{"formula": "free-standing (010) slab of polar orthorhombic (Pca21) Hf₀.₅Zr₀.₅O₂ with 6 cation layers", "case": "polar axis along c, alternating Hf and Zr planes, 2 HF adsorbed per 27 Å² surface cell on each side", "xc": "PBEsol on r2SCAN+rVV10 geometries", "remark": "not checked against measurements; sensitive to the arrangement of H", "absolute vacuum-level difference between the two surfaces [eV]": 0.00}
{"formula": "free-standing cubic (P-43m) ZrO₂(111) slab with 5 cation layers", "case": "H₂O coverage of 4 per 45 Å² on each side", "xc": "PBEsol on r2SCAN+rVV10 geometries", "remark": "not checked against measurements; the film left that phase as it relaxed, and what it became depends on the search; some molecules are loosely bound and turn easily; sensitive to the arrangement of H", "absolute vacuum-level difference between the two surfaces [eV]": 0.45}
{"formula": "substrate-free HfO₂ film 6 cation layers thick, cut parallel to the (001) plane of the non-polar Pbcn crystal", "case": "indexed with a = 4.9 Å, b = 5.7 Å, c = 5.2 Å, coverage of 1 H₂O per 28 Å² on each surface", "xc": "r2SCAN on r2SCAN+rVV10 geometries", "remark": "not checked against measurements; sensitive to the arrangement of H", "absolute vacuum-level difference between the two surfaces [eV]": 0.01}
{"formula": "a free-standing (100) film of 6 cation layers cut from brookite (Pbca) TiO2", "case": "indexed on a 9.2 × 5.4 × 5.1 Å cell, with 1 × (O replaced by NH) on each face per 28 Å² cell", "xc": "PBEsol on r2SCAN+rVV10 geometries", "remark": "not checked against measurements; sensitive to the arrangement of H", "absolute vacuum-level difference between the two surfaces [eV]": 0.01}
{"formula": "unsupported ultrathin film of rutile-phase GeO₂ (P42/mnm) consisting of 4 cation planes parallel to (110)", "case": "(2×1) surface cell of 36 Å², 5 H₂O adsorbed per side", "xc": "LDA on r2SCAN+rVV10 geometries", "remark": "not checked against measurements; some molecules are loosely bound and turn easily; sensitive to the arrangement of H", "absolute vacuum-level difference between the two surfaces [eV]": 0.00}